First-principles data

formula  space group  method  abs. cross section per particle volume (small sphere in water, 400–700 nm) [μm²/μm³]  abs. cross section per particle volume (small sphere in water, 700–1350 nm) [μm²/μm³]
triclinic AgAlGa6  P-1  r2SCAN  6.1  1.8
tetragonal Ca2Ge4IrRh3  P-4m2  r2SCAN  18  6.6
monoclinic PS5Sc5  C2/m  r2SCAN  6.4  22
Sr2Zn3In4Sn  P-4m2  r2SCAN  11  5.0